| Compound | Symmetry | Theory | Result |
|---|---|---|---|
| CeYbSi2O7 | C2, no. 5 | r2SCAN+U | g(E_F) 0.90 per eV per atom |
| Cu6OF11 | P1, no. 1 | r2SCAN | average Bader volume per Cu atom 8.9 Å³; average Bader volume per O atom 12.7 Å³; average Bader volume per F atom 12.3 Å³ |